Computed values

DFT-PBEsol gives intermetallic La₃Au₂Pb₄ in C2/m, monoclinic an electronic DOS in a window of about ±0.2 eV centered on the Fermi energy of 0.498 states/eV per atom.
EAM (force field) predicts that intermetallic Ti₂Co₇ in Fmmm, orthorhombic has a mean atomic volume of 12.6 Å^3/atom.
DFT-r2SCAN gives KYHfTiO6 in F-43m (at 2 GPa) (remark: doubtful) a mh* (harmonic average over directions) of 1.221 m_e.
HSE06@PBE gives YInN₂ (yttrium indium nitride) in C2/m, monoclinic a computed energy band gap of 2.13 eV.
DFT-r2SCAN gives Cu₄Co₈Sn₃Si (copper cobalt tin silicide) in R3̄m, rhombohedral (at 2 GPa) a net magnetic moment μ of 0.47 μB per atom.
DFT-HSE06 predicts that intermetallic BaMn₂Sn₂ in I4/mmm, tetragonal has an electronic DOS in a window of about ±0.2 eV centered on the Fermi energy of 0.123 states/eV per atom and a largest single-site spin moment (m_max) of 4.312 Bohr magnetons.
SCAN+rVV10 predicts that intermetallic WFeNi₆ in P4/mmm, tetragonal (at 10 GPa) has a net magnetic moment μ of 0.66 μB per atom.
PBEsol+SOC predicts that Cr₂FeGaN (chromium iron gallium nitride) in P4/mmm, tetragonal (+2.4% biaxial strain in the (001) plane) has an electronic DOS in a window of about ±0.2 eV centered on the Fermi energy of 0.875 states/eV per atom, a largest single-site spin moment (m_max) of 1.371 Bohr magnetons and a magnitude of the largest atomic orbital magnetic moment of 0.061 Bohr magnetons.